interstitial O in amorphous InGaZnO4 (cooled at 3 K/ps), at a site where it rests at charge 0 as a peroxide ion, with O bonded to Ga at 1.98 Å, In at 2.13 Å, and O bonded to Zn at 2.01 Å, In at 2.23 Å, Fermi level at the conduction band minimum, against ½O2 | DD-PBE0 (remark: a learned potential made the glass; not checked against measurements, and a related check on crystals missed; one site in one model) | energy required to form the defect in charge state 0 1.29 eV | energy required to form the defect in charge state -2 -1.44 eV
SiC/W(110) interface with a thin melt-quenched SiC layer on bcc W, layer with 44 atoms nm⁻², mean of 2 structures, cell cross-section 114 Å² | r2SCAN (remark: a learned potential made the layer) | mean W-C bond length at the interface with the substrate, added-atom bonds only 2.26 Å | mean W-Si bond length at the interface with the substrate, added-atom bonds only 2.67 Å
dissociation of adsorbed Ir(CH₂CCH₂) into Ir* and CH₂CCH₂* on Ir(111) | r2SCAN+rVV10//rev-vdW-DF2 (remark: the same calculation in rev-vdW-DF2 missed its lab check) | E_a from the adsorbed reactant 0.61 eV
Cl substituting for Co at the Σ3 (112)[11̄0] symmetric tilt boundary in fluorite CoSi₂, replacing the most tightly squeezed cobalt atom, one solute atom for every 1.04 nm² | r2SCAN (remark: not checked against measurements) | segregation energy from substitutional solution in the CoSi₂ bulk (negative when the solute is bound) 0.55 eV
monoclinic hafnium oxide [P2₁/c, No. 14], arsenic dopant on an oxygen site (As(O)), at the O site with 4 Hf neighbors (average distance 2.20 Å), spin moment 1 μB in the +4 charge state and 0 μB in the +3 charge state | r2SCAN (remark: it has rearranged away from the named sites; one charge is never the lowest (negative U); the host also self-traps holes; such barriers missed their lab check, and real ones can be far lower) | classical hole capture barrier at charge +3 from the configuration coordinate diagram 0.00 eV | Marcus barrier for valence-band hole capture by the +3 charge state 0.00 eV
gaseous Ta(OEt)2, name: diethoxotantalum | B2GP-PLYP-D3(BJ)//ωB97X-D3(BJ) (remark: not checked against measurements; a ground state's spin is unsure) | vertical IE 6.62 eV | AIE 6.45 eV
CH₃N(CH₂)CH₂C(CH₂)O* dissociation into CH₂C(CH₂)O* and CH₃NCH₂* on Cu(111) | optB88-vdW//rev-vdW-DF2 (remark: the same calculation in rev-vdW-DF2 missed its lab check) | E_a from the adsorbed reactant 1.13 eV
the gas-phase ion-pair formation e⁻ + BMe2(NH2) → BMe(NH2)⁺ + CH3⁻ + e⁻ | CCSD(T)//ωB97X-D3(BJ) (remark: not checked against measurements) | thermodynamic threshold (T = 0 K) 10.49 eV
zinc-blende silicon carbide, fluorine dopant on a carbon site (F(C)), ground-state structure at each charge state q | HSE06 (remark: not checked against measurements) | minimum principal component of the elastic dipole tensor, charge state +1, Fermi level at the valence band maximum (positive for expansion) -4.7 eV | intermediate principal double-force moment of the defect (elastic dipole, positive = expansive), charge +1, Fermi level at the top of the valence band 6.3 eV | P_1 in the +1 charge state for E_F = E_v (elastic dipole principal values ordered P_1 ≥ P_2 ≥ P_3, positive for dilatation of the crystal) 16.8 eV
gas-phase abstraction Pt(MeCp)(CH3)3 + OH → Pt(MeCp)(CH2)(CH3)2 + H2O | ωB97X-D3(BJ) | r(C–H) of the reacting bond in the first reactant 1.10 Å | Mayer bond order of the first reactant's reacting carbon–hydrogen bond 0.96 | Hirshfeld atomic charge on platinum in reactant 1 0.49 e | Hirshfeld charge of the reaction-site C atom in the first reactant -0.22 e
gas-phase dissociative electron attachment e⁻ + MgCpH → MgCp + H⁻ | PBE0-D3(BJ)//ωB97X-D3(BJ) (remark: not checked against measurements) | thermodynamic threshold (T = 0 K) 2.26 eV
amorphous In-Ga-Zn oxide (In:Ga:Zn = 2:2:1), O atom (neighbours Ga at 1.86 Å (which has 4 O), Zn at 1.95 Å (4 O), Zn at 1.97 Å (4 O)), defect-free, quenched sample 5 | r2SCAN (remark: not checked against measurements; a learned potential made the glass) | initial-state oxygen 1s core-electron binding energy minus its mean value in the film without defects -0.18 eV
Si(100)-(2×1) with two H per dimer, one on each dimer atom, reaction Si-H* + HfCp(OMe)3 → Si-OMe* + HfH(C5H5)(OMe)2 (HfCp(OMe)3 = (cyclopentadienyl)trimethoxohafnium), 10 Pa gas pressure, 1.18 nm² cell | transition-state theory on r2SCAN+rVV10 (remark: this method missed its lab check on sticking probabilities; the saddle covers only part of the step) | base-10 logarithm of the per-site net rate in s⁻¹ at 150 °C, assuming no competing reactions -6.6 | base-10 logarithm of the per-site net rate in s⁻¹ at 250 °C, assuming no competing reactions -6.1 | base-10 logarithm of the per-site net rate in s⁻¹ at 350 °C, assuming no competing reactions -5.8 | base-10 logarithm of the per-site net rate in s⁻¹ at 450 °C, assuming no competing reactions -5.5
AlCl₃ adsorbed on hydroxylated monoclinic ZrO₂(1̄11) with 4.5 × 10¹⁴ bridging OH per cm², molecularly adsorbed at 0.75 per nm² | r2SCAN+rVV10 (remark: a bond of the surface opens) | shortest Cl(adsorbate)-Zr(surface) bond length 2.70 Å | shortest Al(adsorbate)-O(surface) bond length 1.80 Å | min. d(H···Cl), H-bond with surface O-H as the donor 2.39 Å | largest change in Al–Cl bond distance upon adsorption 0.212 Å
In-Ga-Zn oxide (amorphous, 2:1:2 metal atomic ratio), O atom (bonded to 1 In, 1 Ga and 2 Zn; 2.51 Å from the defect) at an O vacancy (charge 0; the missing O was bonded to 2 In and 2 Zn; nearest metals Zn at 1.6 Å, Zn at 1.7 Å, In at 1.9 Å, In at 2.6 Å and Ga at 3.4 Å) | HSE06 on r2SCAN geometries (remark: such values missed their lab check; a learned potential made the glass) | NQCC C_Q for ¹⁷O -2.63 MHz
diamond-cubic Ge [Fd-3m], Cu on Ge's site, net spin 1 μB at charge -2 and 0 μB at charge -3 | HSE06 (remark: from an extrapolated curve; such barriers missed their lab check, and real ones can be far lower) | classical hole capture barrier at charge -3 from the configuration coordinate diagram 1.28 eV
MoOBr adsorbate on Mo(111) | detailed balance with unit sticking on rev-vdW-DF2 (remark: this method missed its lab check on binding energies) | log10 k_des(200 °C) in s⁻¹ -55.2 | log10 k_des(300 °C) in s⁻¹ -42.3 | log10 k_des(400 °C) in s⁻¹ -33.3
Gd-substituted wurtzite Ga₀.₇₅Sc₀.₂₅N (2.08% cation-site substitution), zero stress, one Ga₃₅Sc₁₂GdN₄₈ SQS supercell, coherent switching path through the planar layered-hexagonal structure | HSE06 on r2SCAN+rVV10 geometries (remark: not checked against measurements) | polarisation switching barrier 269.4 meV per formula unit
surface of dried amorphous SiO₂, with exposed Si atoms under strain and 1.4 free OH per square nanometre, surface O atom (bonded to 2 Si, and to Zr of the adsorbate; 1.4 Å below the adsorbate-free surface's top heavy atom) beside reacted Zr(NEtMe)4 (split into C9H24N3Zr (on O and Si) and C3H8N (on Si)), adsorbed at an areal density of 0.69/nm² | r2SCAN ΔSCF on r2SCAN+rVV10 geometries (remark: its lab check passed, but had no case like this; one small patch, and a learned potential made the glass; the surface is metastable, as it has a lower form; other products may be lower) | O 1s core ionization energy (relative to the vacuum level of the surface with no adsorbate, calibrated using one experimental peak) 537.79 eV | ΔE_B(O 1s) relative to the substrate line -0.38 eV | O 1s CLS in the initial-state approximation, relative to the substrate peak 0.32 eV | O 1s core-level shift from the substrate line (final-state part only) -0.70 eV
gas-phase dissociative electron attachment e⁻ + HfCl3(NMe2) → HfCl3⁻ + NMe2 | r2SCAN-D4//ωB97X-D3(BJ) (remark: not checked against measurements) | thermodynamic threshold (T = 0 K) 2.92 eV
the reaction Al(CH3CH(CH2)CH3)(Me-amd)* → Al(CH3CH(CH2)CH3)* + Me-amd* on Al/Rh-terminated RhAl(110), Me-amd: N,N'-dimethylacetamidinate | rev-vdW-DF2 (remark: this method missed its lab check; DFT didn't follow the whole path) | E_a from the adsorbed reactant 0.51 eV
Si2N2O [Cmc21], B on Si's site next to interstitial H, charge 0, atom: N with 1 B at 1.49 Å and 2 Si at 1.74 to 1.75 Å, 1.5 Å from the defect | r2SCAN ΔSCF (remark: such values missed their lab check) | ΔBE(N 1s) vs. defect-free bulk 0.12 eV | N 1s BE shift due to initial-state effects, relative to the perfect lattice 0.19 eV | final-state contribution to the N 1s core-level shift relative to the perfect crystal -0.07 eV
C54 titanium disilicide [Fddd, No. 70], gallium dopant on a titanium site (Ga(Ti)) | RPBE (remark: not checked against measurements) | lowest principal elastic dipole moment (positive sign: defect expands the lattice) -0.1 eV | intermediate eigenvalue of the elastic dipole tensor (positive for lattice expansion) 3.7 eV | maximum eigenvalue of the elastic dipole tensor P_ij (positive = expansive) 7.1 eV
aqueous half-reaction [MoO2F2(H2O)2] + e⁻ ⇌ [MoOF2(OH)2]⁻ + H2O | ωB97M-V/SMD//B3LYP-D4 with no outer waters and a literature proton hydration energy (remark: this method missed its lab check; the method's mean absolute error on like measurements is 0.49 V) | standard reduction potential E° versus the standard hydrogen electrode 0.35 V